formula & space group & case & method & computed electronic band gap [eV] \\
\hline
MgSn2O3 & Pmm2 & ultrathin sheet, 2-layer-thick film & HSE06+D3 & 2.0 \\
(11-20)-oriented Cd3ZnS3Te surface & R3m & d_slab = 12.4 Å & TASK & 2.4 \\